First-principles data

| Compound | Space group | System | Method | Remark | Result |
|---|---|---|---|---|---|
| rhombohedral lanthanum aluminate | #167 | W on the La site | DD-RSH-CAM | - | shortest W–O separation, defect charge -1 2.09 Å; W off-site displacement, q = -1 0.97 Å; shortest W–O separation, defect charge -2 2.20 Å; W off-site displacement, q = -2 0.84 Å |
| copper | #225 | Sb diffusion by exchange with a vacancy, substitutional on the Cu site, paired with V_Cu | RPBE on r²SCAN geometries | not checked against measurements | migration barrier in all three dimensions 0.75 eV; peak energy of the highest impurity–vacancy exchange step, measured from the most strongly bound impurity–vacancy pair 0.47 eV; Eb(solute–vacancy), with Eb > 0 for attraction 0.36 eV |
| isolated TiO2(101) slab of 4 cation layers cleaved from bulk anatase (I41/amd) | - | 1 O per face swapped for 2 Cl each, both faces, 2×1 cell of area 39 Å² | r²SCAN+rVV10 | not checked against measurements; the k-mesh can miss a band edge | E_vac − E_CBM(bulk) averaged over both faces 6.25 eV |
| amorphous In-Ga-Zn oxide (In:Ga:Zn = 1:3:6) | - | metal with a share of the trapped electrons at interstitial H (charge -1; with two electrons trapped on metals) | HSE06 on r²SCAN geometries | such values missed their lab check, which had only other elements; a learned potential made the glass; some sites may ionize in a larger cell; most sites include a lasting rearrangement of the glass; most sites are probably less stable than at charge +1 | absolute value of C_Q(¹¹⁵In), averaged over 17 In-occupied sites 318 MHz; unsigned quadrupolar coupling C_Q of the ¹¹⁵In nucleus, lowest value among 17 sites where the species is In 84 MHz; max abs(C_Q) for ¹¹⁵In over 17 sites where that atom is In 460 MHz; 1σ width of the distribution of indium-115 quadrupolar coupling (C_Q) magnitudes over 17 In sites 100 MHz; mean abs(C_Q) of ¹¹⁵In bonded to 3 O (6 sites) 373 MHz; mean abs(C_Q) of ¹¹⁵In bonded to 4 O (10 sites) 308 MHz |
| hafnium silicate | #141 | B–P defect pair (B_Si–P_Si), charge +1, spin 1/2, about Cs symmetry, nucleus: Hf with 8 O at 2.06 to 2.32 Å, 2.32 Å from the atom with the most spin | hybrid DFT (HSE06) | the isotropic part lacks core polarization | hafnium-177 hyperfine interaction tensor eigenvalue closest to zero -10.0 MHz; intermediate-magnitude principal value of the ¹⁷⁷Hf hyperfine tensor -10.0 MHz; ¹⁷⁷Hf HFC principal value Aii (greatest in magnitude) -12.1 MHz |
| Cl-terminated Ge(110) | - | reaction GeCl2(g) + Cl* → GeCl3* (insertion in a surface bond) at a surface Ge atom, surface supercell of 1.36 nm² | HSE06-D3(BJ)//r²SCAN+rVV10 | not checked against measurements; includes the strain of a crowded layer | Ea from the adsorbed state 1.16 eV; ETS relative to separated reactants 0.67 eV; activation energy for the back reaction 0.16 eV; maximum uphill energy along the reaction pathway, from any state to any later one 1.16 eV |
| I adatom on Si-precovered (13.7 per nm²), Si-terminated NbSi2(10-12) | - | A = 1.53 nm² | r²SCAN+rVV10//rev-vdW-DF2 | the same calculation in rev-vdW-DF2 missed its lab check on clean surfaces; the surface itself rearranges; the layer has a lower arrangement that the search missed | ΔE_ads (negative for stable adsorption) -2.74 eV; change in adsorbate binding energy from the clean surface (positive = weakened, negative = strengthened) 0.15 eV |
| H diffusion along the Σ13 (510)[001] symmetric tilt grain boundary in bcc Mo | - | - | DFT-PBEsol | the same calculation in r2SCAN missed its lab check | E_segr vs the solute in its ground-state site in bulk Mo (<0 = bound) -1.05 eV |
| gallium zinc oxide (amorphous, 1 Ga per 2 Zn) | - | O atom (bonded to 1 Ga and 3 Zn; 2.97 Å from the defect) at an O vacancy (charge +2; the missing O was bonded to 1 Ga and 2 Zn; nearest metals Zn at 1.8 Å, Ga at 1.9 Å, Zn at 2.2 Å, Ga at 3.1 Å and Zn at 3.4 Å) | LAK on r²SCAN geometries | such values missed their lab check; a learned potential made the glass; includes a lasting rearrangement of the glass | ¹⁷O C_Q 2.61 MHz |
| a-ZrO2-coated a-SiO2 | - | O atom (bonded to 3 Zr at 2.00 to 2.39 Å; 1.6 Å from the defect's centre; 2.0 Å into the amorphous ZrO2 from the interface) at an O vacancy (charge +1; spin moment 1 μB; 2.8 Å into the amorphous ZrO2 from the interface) in a stack | PBEsol ΔSCF on HSE06 geometries | atoms' shifts narrowly missed their lab check; one small model of the interface; the mean of any spin-split line; includes a wider rearrangement of the stack; atoms move off their sites | O 1s binding energy shift with respect to the same atom without the defect -0.26 eV |
| a shorted capacitor of polar (Pca21) Hf0.5Zr0.5O2 (001) on Ti-ended TiN(111) and under Al(111) | - | 8 cation planes thick, ordered alloy, rock-salt TiN and fcc Al strained to fit the film, abrupt single-domain model, polarization counted from cubic fluorite, polarized toward the top interface, planes counted from the interface that the polarization points away from | r²SCAN+rVV10 | not checked against measurements; the top electrode is strained by up to 6.9%; an electrode reconstructed | layer-averaged cation Bader charge (cation layer 7) 2.67 e; layer-averaged cation Bader charge (cation layer 8) 2.28 e |
| indium zinc oxide (amorphous, 1 In per 1 Zn) | - | Zn atom (bonded to 5 O; 2.54 Å from the defect) at interstitial H (charge +1; as a hydroxyl; nearest metals Zn at 2.5 Å, Zn at 2.5 Å, Zn at 2.5 Å, In at 2.7 Å and In at 2.8 Å) | DFT (r2SCAN) | such values missed their lab check; a learned potential made the glass; includes a lasting rearrangement of the glass | ⁶⁷Zn quadrupole coupling C_Q (eQV_zz/h) -21.9 MHz; quadrupolar asymmetry parameter ηQ 0.38 |
| O vacancy near the a-Al2O3/c-In2O3(001) (bixbyite) interface | - | 5.1 Å from interface 2 in a-Al2O3, coordinated by 3 Al | TASK | one site in one model; a nearby site is lower; a lower state of another sort isn't counted; the defect moves or rebonds away from this site; a lower structure may be missing; the same calculation in HSE06 missed its lab check | Hubbard U of the defect level, U_eff, with q = +1 as the middle charge state -0.90 eV |
| α-Al2O3 | R-3c | F on O's site next to Y on Al's site, charge 0, spin 1/2, about C1 symmetry | hybrid DFT (HSE06) | this charge is never the stable one | combined contribution of all aluminum atoms to the net spin magnetisation 0.33 electrons; combined contribution of all fluorine atoms to the net spin magnetisation 0.11 electrons; combined contribution of all oxygen atoms to the net spin magnetisation 0.24 electrons; combined contribution of all yttrium atoms to the net spin magnetisation 0.31 electrons |
| amorphous HfO2 on amorphous InGaZn4O7 | - | O vacancy with added 2 F (charge 0; 1.3 Å into the amorphous InGaZn4O7 from the interface; nearest its centre are F at 0.9 Å, F at 1.5 Å and Zn at 1.8 Å) in a stack | PBEsol on HSE06 geometries | atoms' shifts narrowly missed their lab check; one small model of the interface | defect-induced O 1s core-level binding energy shift (initial-state approximation, mean of 2 atoms at 3.5 Å from the defect centre) 0.01 eV; initial-state O 1s binding energy shift due to the defect, for a single atom 3.6 Å from the defect centre -0.17 eV; initial-state Zn 2p binding energy shift due to the defect, for a single atom 3.7 Å from the defect centre -0.06 eV; initial-state Ga 2p binding energy shift due to the defect, for a single atom 3.8 Å from the defect centre -0.07 eV; initial-state O 1s binding energy shift due to the defect, for a single atom 3.9 Å from the defect centre 0.03 eV; initial-state O 1s binding energy shift due to the defect, for a single atom 4.3 Å from the defect centre -0.21 eV |
| silicon-I | - | In–Cr defect pair (In_Si–Cr_i), charge 0, spin 5/2, about C3v symmetry, nucleus: Si with 4 Si at 2.35 to 2.36 Å, 4.5 Å from the atom with the most spin, mean of 3 alike | hybrid DFT (HSE06) | - | spin-up minus spin-down electron count in the atom's Voronoi cell 0.007 electrons; l = 0 projected spin population in the atom's PAW sphere 0.001 electrons; Nd↑ − Nd↓ in the atom's PAW sphere 0.001 electrons |
| amorphous oxide with a metal composition of In:Ga:Zn = 1:1:4 | - | Zn atom (neighbours O at 1.90, 1.94 and 1.99 Å; H at 1.75 Å; nearest metal Zn at 2.83 Å; 1.75 Å from the defect) at an O vacancy holding one H (charge 0; as H on metal; the missing O was bonded to 1 In and 2 Zn; nearest metals Zn at 1.8 Å, Zn at 1.9 Å, In at 2.5 Å, Zn at 2.8 Å and In at 3.0 Å) | LAK on r²SCAN geometries | not checked against measurements; a learned potential made the glass; the isotropic part lacks core polarization; this form is never the stable one in HSE06 | a_iso(⁶⁷Zn) 9.3 MHz; smallest-magnitude principal value of the ⁶⁷Zn hyperfine tensor 7.2 MHz; zinc-67 principal hyperfine parameter A of intermediate magnitude 8.8 MHz; largest-magnitude principal component of the zinc-67 hyperfine interaction 11.9 MHz |
| Al interface diffusion at the Cu(111) ∥ Mo(110) CSL interface | - | CSL-type match of 10:8 surface cells, in-plane rotation 5.3°, Mo strain 0.3% and -1.7% | DFT-PBEsol | the same calculation in r2SCAN missed its lab check; an idealized interface | migration energy of the Al–vacancy pair on Cu sites along [-101] 0.92 eV; migration energy of the Al–vacancy pair on Cu sites along [1-21] 0.90 eV |
| Ru(0001), with a quarter layer of O in hcp hollows (2×2) | - | W atom (in F5W; bonded to 5 F, and to O of the surface) of the adsorbed product of the step WF6 → WF5* + F*, coverage 0.99 per nm² | r²SCAN ΔSCF on r²SCAN+rVV10 geometries | its lab check passed, but had no case like this; its calibration, in a metal, may not carry over; the product may have lower forms; less sure for a transition metal in a compound | W 4f7/2 BE (vs. EF, one-point calibration to experiment) 34.56 eV |
| Ti substituting for Al at the Σ3 (112)[1-10] symmetric tilt grain boundary in L12 Al3Sc | - | 1.22 solute atoms per nm² | r²SCAN + Landauer transport | this method missed its lab check on pure metals' clean boundaries; may not be converged | solute-induced increase in specific grain boundary resistance -0.030 fΩ m²; area-normalized resistance 1.74 fΩ m²; average electron reflection coefficient 49.5 %; areal Landauer conductance 0.2838 ×10¹⁵ S/m² |
| Fe_5 on clean β-Si3N4(0001) | - | lowest-energy structure found, unreacted with the surface | DFT-PBEsol | the same calculation in r2SCAN+rVV10 missed its lab check; the surface is metastable, as it has a lower form | island binding energy per atom with respect to well-separated adatoms (> 0 if bound) -0.20 eV; energy per atom relative to the bulk metal 0.71 eV; binding energy per atom relative to free atoms (positive = bound) 4.95 eV; fragmentation energy into adsorbed clusters of 3 and 2 atoms -0.84 eV |
| nitrogen-doped polar orthorhombic HfO2 (space group Pca2_1), N on 3.12% of anion sites, compensating V_O on 1.56% of O sites | - | (001) thin film, ε_biaxial = 0%, Hf32O61N2 supercell, coherent switching via Pbcm with oxygen passing through the cation layers | DFT (r2SCAN) | not checked against measurements | polarization switching barrier 195.1 meV per formula unit; energy offset of the reversed-polarization state from the starting state, without dopant migration 21.5 meV per formula unit; Ps along c (ΔP/2) 68.5 μC/cm2 |
| α-cristobalite SiO2(101) with 4.9 single silanols per nm² | - | C atom (in C7H17HfN2O2; bonded to 3 H and C; one of 2 alike) of the adsorbed product of the step O-Hf(NEtMe)3* + HCOOH → O-Hf(NEtMe)2(O2CH)* + HNEtMe (earlier: Hf(NEtMe)4 binds at O-H and loses NEtMe as HNEtMe), coverage 0.61 per nm² | r²SCAN ΔSCF on r²SCAN+rVV10 geometries | not checked against measurements; the product may have lower forms | C 1s photoelectron peak shift on the binding-energy scale, taking C bonded to 3 H and one C in vapor-phase TEMAH as zero -0.28 eV; initial-state part of the C 1s binding-energy shift relative to C bonded to 3 H and C in gas-phase Hf(NEtMe)4 0.34 eV; C 1s CLS final-state contribution (ref. C bonded to 3 H and C, gaseous Hf(NEtMe)4) -0.62 eV |
| solid Os(C17H29)(CO)2H (C17H29 has SMILES CC(C)c1c[c-](C(C)C)c(C(C)C)c1C(C)C) | - | hypothetical C2/c molecular crystal with the packing of its Ru counterpart, primitive cell with Z = 4, disorder represented by an ordered model | r²SCAN+rVV10//rev-vdW-DF2 | the same calculation in rev-vdW-DF2 missed its lab check on differences between like compounds; melting and decomposition are ignored | log10 of the vapor pressure in Pa at 25 °C -4.1; log10 of the vapor pressure in Pa at 75 °C -1.0; log10 of the vapor pressure in Pa at 125 °C 1.3; log10 of the vapor pressure in Pa at 175 °C 3.1; T_sub(P_vap = 1 Torr) 419 K |
| reaction IrCl(CO)3* → IrCl(CO)2* + CO* on Si-terminated IrSi(011) (axes b < a < c) precovered with 7.6 Si per nm² | - | A = 1.57 nm² | harmonic transition-state theory on optB88-vdW//rev-vdW-DF2 | the same calculation in rev-vdW-DF2 missed its lab check on clean surfaces' barriers; only an estimate, as no saddle converged; may be too fast, as any rise to the separated fragments isn't counted | log10 of the reactive sticking probability at 300 °C 0.0 |
| the reaction NH3* + Br* → NH2* + HBr* on Si/Ti-terminated C54-TiSi2(131) (axes a < b < c) | - | - | harmonic transition-state theory on optB88-vdW//rev-vdW-DF2 | the same calculation in rev-vdW-DF2 missed its lab check on barriers | log10(kf/s⁻¹) at 200 °C, per site at unit coverages -10.8; log10(kf/s⁻¹) at 300 °C, per site at unit coverages -6.9; log10(kf/s⁻¹) at 400 °C, per site at unit coverages -4.2; lg(k_rev/s⁻¹) at 300 °C, site-normalised, unit coverages 8.6 |
| GaN(10-10), with one NH2 on each top Ga and one H on each top N | - | Ga atom (in CH5GaN; bonded to N and C, and to 2 N of the surface) of the adsorbed product of the step N-GaMe2* + NH3 → N-GaMe(NH2)* + CH4 (earlier: GaMe3 binds at N-H and loses Me as CH4), coverage 1.01 per nm² | r²SCAN ΔSCF on r²SCAN+rVV10 geometries | its lab check passed, but had no case like this; the product may have lower forms | Ga 2p3/2 CLS relative to the substrate component 0.07 eV; Ga 2p3/2 initial-state shift vs. the substrate line -0.31 eV; final-state relaxation term in BE(Ga 2p3/2) − BE(substrate Ga 2p3/2) 0.38 eV |
| H2O adsorbed on the (111) face of rhodium with an existing adlayer of 1.9 acac/nm² | - | 1.57 nm² cell, acac: acetylacetonate | optB88-vdW//rev-vdW-DF2 | the same calculation in rev-vdW-DF2 missed its lab check on clean surfaces; the clean surface's cell may differ in width | change in adsorbate binding energy from the clean surface (positive = weakened, negative = strengthened) -0.32 eV |
| amorphous Ga-Zn oxide (Ga:Zn = 1:5) | - | O atom (bonded to 1 Ga and 2 Zn; 2.92 Å from the defect) at interstitial H (charge -1; as a hydroxyl; nearest metals Zn at 2.2 Å, Zn at 2.3 Å, Zn at 2.3 Å, Zn at 2.4 Å and Zn at 2.5 Å) | LAK on r²SCAN geometries | such values missed their lab check; a learned potential made the glass; it may ionize in a larger cell; metals trap two of the electrons, and in HSE06 such forms are almost never as stable as charge +1 | ¹⁷O C_Q 4.44 MHz |
| CH4* → CH3* + H* on the Sc/Si-terminated ScSi(010) surface (lattice constants c < a < b) | - | - | optB88-vdW//rev-vdW-DF2 | the same calculation in rev-vdW-DF2 missed its lab check | forward barrier Ea,fwd, referenced to the adsorbed reactant 1.21 eV; transition-state level on the energy profile, with the gas-phase reactant as zero 0.93 eV |
| HF attack on a GaF2(H2O)-OGa(OH)2(H2O) cluster representing Ga2O3 with Ga–O bond rupture in aqueous medium | - | 3 additional explicit H₂O, etchant at 1 mol L⁻¹, path starting with binding of the new group at the metal center | ωB97M-V/C-PCM//B3LYP-D4 | this method missed its lab check; the metal has fewer neighbors than in many solids, so may react far more easily than its film; the metal may hold too few waters; ωB97M-V's barriers on metals are below measured ones; forms with a further bridge, which can be much lower, were left out | Gibbs energy of activation at 25 °C taken as the largest increase from the reactants or any preceding minimum 42.8 kJ mol⁻¹; per-bond log10 TST rate (rate in s⁻¹) for 1 M etchant at T = 25 °C 5.3 |
| zinc-blende silicon carbide | - | F on the C site, net charge: +2, unpaired electrons: 1 | DFT-PBEsol | from a small supercell, whose images affect the defect strongly; rough, as an atom is too loosely held to be harmonic | bond-stretching force constant k between F and its nearest Si neighbor -0.5 eV/Å²; k_stretch(F–Si) for the 2nd–4th closest Si atoms to F -1.6 eV/Å² |